Simulation summary

reduced-density amorphous InGaZnO4 (ρ = 5.53 g cm⁻³), O atom (bonded to 1 In, 2 Ga and 1 Zn at 1.85 to 2.60 Å), no defects, quench #3
functional: HSE06 on r2SCAN geometries
remark: such values missed their lab check; a learned potential made the glass
¹⁷O C_Q: -3.42 MHz